initially bare W(110), after adding 14.2 F per nm², one impact of a neutral 25 eV Ar atom, incident along the normal, aimed at a point 0.1 Å from the middle of the widest gap between the top atoms, on a line that passes 1.92 Å from F 1.6 Å above the top and 1.74 Å from F 1.2 Å above the top, slab at 0 K, depths below the host's highest atom, negative above it by r2SCAN molecular dynamics (remark: one trajectory, not a mean) => instantaneous depth of the bombarding particle 40.9 fs into the trajectory -1.26 Å, instantaneous depth of the bombarding particle 51.5 fs into the trajectory -1.75 Å, instantaneous depth of the bombarding particle 61.9 fs into the trajectory -2.37 Å, instantaneous depth of the bombarding particle 71.9 fs into the trajectory -3.01 Å, instantaneous depth of the bombarding particle 81.7 fs into the trajectory -3.65 Å, instantaneous depth of the bombarding particle 91.6 fs into the trajectory -4.29 Å
bare Re(0001) substrate, ordered monolayer of the phosphonic acid C12H27O3P (R-PO(OH)2 → RPO3H* + ½ H2, R = dodecyl), 1-molecule cell, 5.08 molecules/nm² by optB88-vdW on rev-vdW-DF2 geometries (remark: not checked against measurements; noisy by about 0.05 eV) => substrate work function before coating 5.25 eV
monoclinic zirconium(IV) oxide in P21/c, #14, Cl_O–Mg_Zr, charge +3, on the O site with 3 Zr at 2.05 to 2.16 Å, atom: Mg with 5 O at 1.94 to 2.18 Å and 1 Cl at 2.44 Å, part of the defect by DFT (r2SCAN) => ground-state Bader charge of Mg 1.68 e
clean m-HfO2(-111), Cl atom (bonded to Cl) of intact adsorbed Cl2, areal coverage of 0.76 per square nanometer by HSE06 ΔSCF on r2SCAN+rVV10 geometries (remark: its lab check passed, but had no case like this; at best metastable, as a reacted form is lower; less sure, as electrons probably drifted into a level that the hole pulls down) => Cl 2p3/2 binding energy (referenced to the vacuum level of the adsorbate-free surface, calibrated to one measured line) 205.52 eV
In-Ga-Zn oxide (amorphous, 1:1:2 metal atomic ratio), O atom (bonded to 3 In; 3.89 Å from the defect) at interstitial H (charge +1; as a hydroxyl; nearest metals Zn at 2.3 Å, Zn at 2.4 Å, Ga at 2.8 Å, Zn at 3.1 Å and Ga at 3.2 Å) by HSE06 on r2SCAN geometries (remark: such values missed their lab check; a learned potential made the glass) => C_Q(¹⁷O) 4.69 MHz
wurtzite zinc monoxide, Li_Zn–Si_Zn, charge +1, Cs symmetry, local vibrational mode: the highest of 8 found about its light atoms, mainly a stretch of O-Si by RPBE at r2SCAN's lattice (remark: its lab check passed, but had no case like this; further local modes may be missing) => harmonic vibrational wavenumber 860 cm^-1
Al7BN8 in Cm, #8, Ca_B center, alloy with ordered site occupancies by hybrid DFT (HSE06) (remark: a further charge may be stable; not checked against measurements) => maximum stable charge state 1 e, lowest value of q among the stable charge states -1 e
Pt in Fm-3m, S on Pt's site at the top of the slip by 1/6[11-2] on (111) by DFT (r2SCAN) => Bader charge on S at the site closest to the fault plane -0.05 e, distance between sulfur and its closest atom, for S on the site nearest the fault plane 2.263 Å, Bader charge of S far from the fault -0.04 e, S nearest-neighbour distance far from the fault plane 2.247 Å, relaxation volume far from the fault 2.8 Å³